Simulation summary

Task: estimate the r2SCAN meta-GGA result for the (210) surface of Mn3Ni8Al5 [Pm-3m].
Answer: surface energy per unit area 2.19 J m⁻²